## GdRuO4 in No. 14, (001)-oriented surface, 3.6 Å slab
PBEsol+SOC results
remark: not the ground state
ionization potential: 4.6 eV

## ordered In0.2Ga0.4Al0.4Sb in No. 8, (010)-oriented surface, 6.6 Å slab
optPBE-vdW results
ionization potential: 4.9 eV

## AgBi2Se3Cl in No. 11, (010)-oriented surface, 4.1 Å slab
DFT-HSE06 results
ionization potential: 5.9 eV

## WMo2S6, sheet
DFT-HSE06 results
ionization potential: 6.3 eV

## Hf2SnS5Se, Zr substituting for Hf (next to 6 S) in a sheet, 1 in 6
DFT-r2SCAN results
ionization potential: 6.6 eV

## ZrO2, (110) film, about 7 Å thick
DFT-PBEsol results
ionization potential: 5.9 eV

## Ba2MgAsSb, (100) film, ~10 Å thick, indexed on the ordered crystal's axes, outermost Ba replaced by Ca
DFT-HSE06 results
ionization potential: 4.1 eV

## NaTaOCl4, sheet
HSEsol results
ionization potential: 8.8 eV

## HfSnS3Se in Imm2, (110) surface, 15.6 Å film
DFT-HSE06 results
ionization potential: 6.6 eV

## Rb2CdZn2O4 in No. 12, (110)-oriented surface, 6.5 Å slab
DFT-PBEsol results
ionization potential: 4.1 eV

## SnTiO3 in P21/m, (010) surface, 7.5 Å film
optB86b-vdW results
ionization potential: 6.1 eV

## GaS in No. 58, (100)-oriented surface, 10.4 Å slab
HISS results
ionization potential: 6.4 eV
experiment: GaS (P63/mmc): ionisation energy 6.5 eV

## InGaSe3 in No. 11, sheet, 4 layers thick
HSE06+D3(BJ) results
ionization potential: 6.6 eV

## Cs2PdH2 in No. 58, (001)-oriented surface, 16.3 Å slab
optB88-vdW results
ionization potential: 3.1 eV

## PbGeI4 in No. 12, sheet, 2 layers thick
HISS+SOC results
ionization potential: 6.7 eV

## SrV2O6 in C2/m, (110) surface, 10.0 Å film
DFT-HSE06 results
remark: doubtful: the cells may differ in a second way, such as a distortion that only some of them made, so their differences needn't come from the stated change
ionization potential: 7.4 eV